Calculated properties

SiH3OC(CH3)(CHC(CH3)(O)) adsorbed on Rh(111) by rev-vdW-DF2 (remark: this method missed its lab check on binding energies; a lower, chelated state may have been missed; some starts fell apart, so it may be short-lived) => harmonic Gibbs free energy of adsorption at 10 Pa and 200 °C -0.44 eV, harmonic Gibbs free energy of adsorption at 10 Pa and 300 °C -0.14 eV, harmonic Gibbs free energy of adsorption at 10 Pa and 400 °C 0.15 eV
Ir in Fm-3m, #225, under (111)[11-2] shear, all other stress components relaxed by DFT (r2SCAN) => d(Ir–Ir) (most elongated Ir–Ir bond, shear strain γ = 0%) 2.718 Å, d(Ir–Ir) (most elongated Ir–Ir bond, shear strain γ = 1.4%) 2.735 Å, d(Ir–Ir) (most elongated Ir–Ir bond, shear strain γ = 3.5%) 2.763 Å, d(Ir–Ir) (most elongated Ir–Ir bond, shear strain γ = 7%) 2.812 Å, d(Ir–Ir) (most elongated Ir–Ir bond, shear strain γ = 10.5%) 2.866 Å